Computed values

Task: estimate the r2SCAN result for a peroxide defect formed by hole self-trapping (charge state +2) in amorphous In-Ga-Zn-O (In:Ga:Zn = 3:1:2) (on atoms within a few Å of an O site at the top of the valence band, originally bonded to Zn at 1.93 Å, Zn at 1.95 Å, Zn at 2.12 Å, In at 2.22 Å, Fermi level at the conduction band minimum, against the perfect film) (remark: a learned potential made the glass; not checked against measurements, and a related check on crystals missed; one site in one model; the holes would rather be in the valence band).
Answer: charged-state formation energy (q = +2) 2.44 eV

Q: What does HSE06 give for a F atom occupying an O lattice site in cubic Y2O3 in Ia-3, no. 206 (charge 0, spin 1/2, about C1 symmetry, nucleus: O with 4 Y at 2.21 to 2.29 Å, 4.32 Å from the atom with the most spin) (remark: this charge is never the stable one)?
A: The principal component of A(¹⁷O) with the smallest absolute value is -10.4 MHz, the ¹⁷O principal hyperfine coupling constant (middle by magnitude) is -10.8 MHz, the ¹⁷O principal hyperfine coupling constant (largest in magnitude) is -21.0 MHz and the core contribution to the ¹⁷O Fermi contact term is 2.22 MHz.